Relaxed structures from a DFT study of these cases:
- HfCl4 adsorbed on a full inhibitor layer of (dimethylamino)trimethylsilane (bound by SiMe3(NMe2) → SiC5H14N* + ½ H2; 1.9 per nm²) on bare cubic TaN(100), distorted
- the reaction [C5H14NSi]* + HfCl4 → Cl* + [C5H14NSi]HfCl3* at a full inhibitor layer of (dimethylamino)trimethylsilane (bound by SiMe3(NMe2) → SiC5H14N* + ½ H2; 1.9 per nm²) on bare cubic TaN(100), distorted
- HfCl4 adsorbed on a full inhibitor layer of (dimethylamino)trimethylsilane (bound by SiMe3(NMe2) → SiC5H14N* + ½ H2; 1.9 per nm²), less one molecule per cell, on bare cubic TaN(100), distorted
- the reaction HfCl4 → HfCl3* + Cl* at a full inhibitor layer of (dimethylamino)trimethylsilane (bound by SiMe3(NMe2) → SiC5H14N* + ½ H2; 1.9 per nm²), less one molecule per cell, on bare cubic TaN(100), distorted

They can include metastable forms and reference structures, such as a clean host or a free molecule. Learned potentials proposed many of the starting structures, and made any amorphous part.

A slab (C10Cl4H28HfN50Si2Ta48), relaxed in r2SCAN+rVV10 with the first 32 atoms held:
143
Lattice="12.4087 0 0 0 12.4087 0 0 0 22.5" pbc="T T F"
N 0 0 6
N 3.102 0 6
N 6.204 0 6
N 9.306 0 6
Ta 1.551 1.551 6
Ta 4.653 1.551 6
Ta 7.755 1.551 6
Ta 10.858 1.551 6
N 0 3.102 6
N 3.102 3.102 6
N 6.204 3.102 6
N 9.306 3.102 6
Ta 1.551 4.653 6
Ta 4.653 4.653 6
Ta 7.755 4.653 6
Ta 10.858 4.653 6
N 0 6.204 6
N 3.102 6.204 6
N 6.204 6.204 6
N 9.306 6.204 6
Ta 1.551 7.755 6
Ta 4.653 7.755 6
Ta 7.755 7.755 6
Ta 10.858 7.755 6
N 0 9.306 6
N 3.102 9.306 6
N 6.204 9.306 6
N 9.306 9.306 6
Ta 1.551 10.858 6
Ta 4.653 10.858 6
Ta 7.755 10.858 6
Ta 10.858 10.858 6
N 4.626 1.355 8.092
N 10.868 1.362 8.132
N 1.602 1.697 8.072
N 7.751 1.727 8.094
Ta 3.281 3.117 8.149
Ta 9.498 3.073 8.132
N 1.579 4.493 8.106
N 7.782 4.457 8.129
N 4.635 4.847 8.114
N 10.843 4.814 8.09
Ta 9.137 6.22 8.113
N 4.654 7.576 8.093
N 10.845 7.556 8.111
N 1.542 7.931 8.085
N 7.723 7.934 8.086
Ta 3.258 9.295 8.143
Ta 9.45 9.288 8.15
N 1.528 10.64 8.066
N 7.76 10.683 8.091
N 4.636 11.035 8.108
N 10.835 11.015 8.089
Ta 2.908 12.372 8.137
Ta 9.132 12.402 8.114
Ta 0.143 0.013 8.236
Ta 6.043 3.117 8.232
Ta 2.898 6.22 8.159
Ta 6.321 6.175 8.235
Ta 12.36 3.07 8.263
Ta 0.151 6.218 8.259
Ta 12.26 9.249 8.282
Ta 6.051 9.351 8.28
Ta 6.335 12.365 8.269
Ta 7.71 1.49 10.164
Ta 4.722 1.655 10.191
Ta 10.934 4.541 10.207
Ta 7.653 4.696 10.207
Ta 7.731 7.683 10.171
Ta 4.737 7.823 10.187
Ta 10.925 10.748 10.186
Ta 1.517 10.941 10.158
N 3.077 0.04 10.336
Ta 10.938 1.596 10.322
Ta 1.456 4.554 10.339
N 3.103 6.196 10.317
N 9.301 6.168 10.35
Ta 10.936 7.767 10.323
Ta 4.746 10.818 10.33
N 9.326 12.401 10.31
Ta 1.457 1.587 10.384
N 3.128 3.102 10.372
N 9.282 3.095 10.362
Ta 4.757 4.664 10.38
Ta 1.446 7.763 10.41
N 3.103 9.312 10.359
N 9.286 9.304 10.375
Ta 7.649 10.939 10.428
N 6.109 0.07 10.534
N 6.309 3.075 10.546
N 12.364 6.147 10.511
N 12.357 12.35 10.516
N 6.198 6.27 10.569
N 6.299 9.274 10.555
N 0.061 9.354 10.554
N 12.196 3.232 11.149
H 4.649 1.243 12.628
H 10.086 5.593 12.63
C 1.398 7.883 12.635
H 4.179 8.59 12.581
N 10.819 7.583 12.694
H 2.556 10.53 12.701
H 11.05 10.532 12.676
N 4.669 10.667 12.673
C 7.596 11.157 12.654
Cl 4.901 4.673 12.795
H 8.707 7.539 12.819
Cl 10.625 1.381 12.938
Hf 0.487 2.413 12.923
H 11.847 5.738 12.92
H 2.137 8.643 12.912
H 9.421 9.158 12.914
H 3.174 12.17 12.928
H 6.31 1.735 13.01
Cl 1.697 4.521 13.008
H 5.885 8.946 12.972
H 8.372 11.872 12.964
C 10.871 6.165 13.136
H 1.747 6.964 13.112
C 4.856 9.264 13.127
H 7.866 10.209 13.134
C 9.548 8.127 13.217
H 0.288 10.911 13.174
C 3.348 11.127 13.169
C 5.495 1.074 13.315
C 11.839 10.274 13.401
Si 6.011 11.677 13.439
Si 12.259 8.437 13.46
H 10.684 6.095 14.212
H 4.6 9.161 14.186
H 5.132 1.443 14.279
H 9.506 8.051 14.309
H 3.262 10.994 14.252
H 11.449 10.61 14.366
Cl 1.411 1.186 14.775
C 12.278 7.976 15.278
C 6.002 11.274 15.271
H 0.188 6.946 15.443
H 6.33 10.256 15.489
H 5.033 11.439 15.748
H 11.327 8.135 15.792
H 0.605 8.622 15.768
H 6.713 11.95 15.756

A slab (C10H28N50Si2Ta48), relaxed in r2SCAN+rVV10 with the first 32 atoms held:
138
Lattice="12.4087 0 0 0 12.4087 0 0 0 22.5" pbc="T T F"
N 0 0 6
N 3.102 0 6
N 6.204 0 6
N 9.306 0 6
Ta 1.551 1.551 6
Ta 4.653 1.551 6
Ta 7.755 1.551 6
Ta 10.858 1.551 6
N 0 3.102 6
N 3.102 3.102 6
N 6.204 3.102 6
N 9.306 3.102 6
Ta 1.551 4.653 6
Ta 4.653 4.653 6
Ta 7.755 4.653 6
Ta 10.858 4.653 6
N 0 6.204 6
N 3.102 6.204 6
N 6.204 6.204 6
N 9.306 6.204 6
Ta 1.551 7.755 6
Ta 4.653 7.755 6
Ta 7.755 7.755 6
Ta 10.858 7.755 6
N 0 9.306 6
N 3.102 9.306 6
N 6.204 9.306 6
N 9.306 9.306 6
Ta 1.551 10.858 6
Ta 4.653 10.858 6
Ta 7.755 10.858 6
Ta 10.858 10.858 6
N 4.65 1.339 8.084
N 1.618 1.722 8.116
N 7.779 1.691 8.115
Ta 3.305 3.089 8.147
Ta 9.469 3.093 8.114
N 1.594 4.489 8.101
N 4.591 4.833 8.115
N 10.853 4.823 8.113
Ta 9.141 6.193 8.103
N 4.597 7.576 8.089
N 10.809 7.607 8.126
N 7.762 7.919 8.12
N 1.547 7.965 8.059
N 1.535 10.659 8.089
N 7.713 10.676 8.085
N 4.649 11.044 8.094
N 10.893 11.026 8.104
Ta 2.919 12.377 8.14
Ta 9.163 12.352 8.13
Ta 0.149 0.013 8.206
N 10.837 1.365 8.156
Ta 6.07 3.092 8.213
Ta 12.332 3.083 8.216
N 7.767 4.459 8.157
Ta 0.134 6.249 8.22
Ta 2.871 6.243 8.16
Ta 6.282 6.184 8.21
Ta 3.278 9.319 8.166
Ta 6.041 9.322 8.239
Ta 9.426 9.353 8.153
Ta 12.28 9.263 8.32
Ta 6.34 12.353 8.31
Ta 7.688 1.465 10.201
Ta 1.42 1.632 10.232
Ta 4.695 1.635 10.18
Ta 1.431 4.536 10.218
Ta 10.967 4.504 10.207
Ta 4.763 4.737 10.23
Ta 7.613 4.741 10.25
Ta 7.624 7.607 10.221
Ta 4.775 7.659 10.197
Ta 10.909 10.777 10.198
Ta 1.462 10.935 10.182
Ta 10.984 1.638 10.253
N 9.29 6.179 10.323
Ta 10.961 7.809 10.337
Ta 4.749 10.816 10.316
N 3.061 0.031 10.357
N 9.345 0.023 10.356
N 3.123 3.125 10.418
N 9.307 3.087 10.367
N 3.088 6.169 10.357
Ta 1.484 7.768 10.387
N 3.118 9.287 10.351
N 9.288 9.282 10.353
Ta 7.668 10.955 10.415
N 12.367 6.138 10.485
N 6.269 9.259 10.5
N 12.372 0.013 10.607
N 6.089 0.07 10.579
N 6.246 3.102 10.591
N 0.061 9.371 10.635
N 6.186 6.193 10.944
N 0.001 3.1 10.96
H 4.216 8.57 12.546
H 9.893 5.737 12.581
C 1.496 7.588 12.62
N 10.91 7.592 12.735
N 4.702 10.63 12.69
C 7.635 11.103 12.656
H 4.733 1.213 12.772
H 2.606 10.406 12.757
H 11.644 5.601 12.903
H 1.67 6.533 12.881
H 8.819 7.89 12.857
H 5.92 8.904 12.939
H 12.201 10.639 12.91
H 3.164 12.081 12.908
H 2.357 8.127 13.032
H 9.783 9.365 12.976
H 8.419 11.805 12.976
H 6.402 1.646 13.123
C 10.738 6.167 13.126
C 4.894 9.221 13.112
H 7.916 10.132 13.08
C 3.376 11.054 13.193
C 9.741 8.32 13.269
C 5.577 1.004 13.443
Si 6.064 11.595 13.467
Si 0.038 8.187 13.555
C 12.306 10.038 13.815
H 10.529 6.084 14.197
H 4.645 9.094 14.171
H 0.801 10.378 14.328
H 3.317 10.954 14.283
H 5.268 1.334 14.439
H 9.688 8.244 14.362
H 11.467 10.272 14.477
H 0.208 6.423 15.343
C 0.017 7.497 15.307
C 6.072 11.12 15.289
H 6.418 10.099 15.461
H 5.107 11.245 15.787
H 6.778 11.787 15.793
H 11.502 7.7 15.856
H 0.827 7.985 15.857
